According to transition-state theory on rev-vdW-DF2//r2SCAN+rVV10, the etch step (*Si)2(*SiI)SiI + HI(g) → (*Si)(*SiI)SiI2 + *SiH (HI breaking the Si-Si back bond) on (2×1)-reconstructed Si(100) surface with each dimer atom capped by a single I (1.18 nm² cell) (remark: r2SCAN+rVV10 missed its lab check on barriers; a lower path may exist; includes the strain of a crowded layer) has a log10 reaction rate (s⁻¹ per free site, from gas, 1 Torr, 25 °C) of -37.9, a log10 reaction rate (s⁻¹ per free site, from gas, 1 Torr, 250 °C) of -20.6, a log10 reaction rate (s⁻¹ per free site, from gas, 1 Torr, 600 °C) of -11.3, a base-10 logarithm of the first-order rate constant in s⁻¹ for reaction of the adsorbed reactant at 25 °C of -32.0 and a base-10 logarithm of the first-order rate constant in s⁻¹ for reaction of the adsorbed reactant at 250 °C of -13.2.

According to transition-state theory on rev-vdW-DF2//r2SCAN+rVV10, the reaction SiHCl3(g) → SiHCl2* + Cl* (dissociative adsorption; the two halves go to the two atoms of one dimer) at whichever two nearby dimer atoms give the lowest path (bare Ge and bare Ge) on clean (001) surface of germanium with 2×1 periodicity (2.56 nm² cell) (remark: r2SCAN+rVV10 missed its lab check on barriers) has a base-10 logarithm of the per-site rate (s⁻¹, per free site) of barrier crossing from the gas at 1 Torr and 300 °C of -0.1, a base-10 logarithm of the per-site rate (s⁻¹, per free site) of barrier crossing from the gas at 1 Torr and 400 °C of 0.1, a base-10 logarithm of the per-site rate (s⁻¹, per free site) of barrier crossing from the gas at 1 Torr and 500 °C of 0.2, a log₁₀ of the first-order rate constant for reaction from the adsorbed state, in s⁻¹, at 300 °C of 8.0, a log₁₀ of the first-order rate constant for reaction from the adsorbed state, in s⁻¹, at 400 °C of 8.5 and a log₁₀ of the first-order rate constant for reaction from the adsorbed state, in s⁻¹, at 500 °C of 8.9.

According to transition-state theory on HSE06-D3(BJ)//r2SCAN+rVV10, the reaction Si2H6(g) → Si2H5* + H* (dissociative adsorption) at the two atoms of one dimer (bare Si and bare Si) on (2×1) structure of the clean Si<sub>0.75</sub>Ge<sub>0.25</sub>(001) surface (2.41 nm² cell) (remark: r2SCAN+rVV10 missed its lab check on barriers; one random arrangement of the alloy) has a base-10 logarithm of the per-site rate (s⁻¹, per free site) of barrier crossing from the gas at 1 Torr and 600 °C of 4.1, a base-10 logarithm of the per-site rate (s⁻¹, per free site) of barrier crossing from the gas at 1 Torr and 800 °C of 3.6, a base-10 logarithm of the per-site rate (s⁻¹, per free site) of barrier crossing from the gas at 1 Torr and 1000 °C of 3.3, a log₁₀ of the first-order rate constant for reaction from the adsorbed state, in s⁻¹, at 400 °C of 9.9, a log₁₀ of the first-order rate constant for reaction from the adsorbed state, in s⁻¹, at 600 °C of 10.2 and a log₁₀ of the first-order rate constant for reaction from the adsorbed state, in s⁻¹, at 800 °C of 10.5.

According to transition-state theory on HSE06-D3(BJ)//r2SCAN+rVV10 with a CCSD(T) cluster correction, the reaction GeCl2(g) + Cl* → GeCl3* (insertion in a surface bond) at a surface Ge atom next to Si on Cl-covered Si(001)-2×1 (2.36 nm² cell) (remark: not checked against measurements) has a log10 reaction rate (s⁻¹ per free site, from the gas, 1 Torr, 400 °C) of -2.8, a log10 reaction rate (s⁻¹ per free site, from the gas, 1 Torr, 600 °C) of -1.9, a log10 reaction rate (s⁻¹ per free site, from the gas, 1 Torr, 800 °C) of -1.3, a log10 reaction rate (s⁻¹ per free site, from the gas, 1 Torr, 1000 °C) of -0.8, a log10 of the first-order rate constant in s⁻¹ for barrier crossing from the adsorbed state at 400 °C of 5.5 and a log10 of the first-order rate constant in s⁻¹ for barrier crossing from the adsorbed state at 600 °C of 6.9.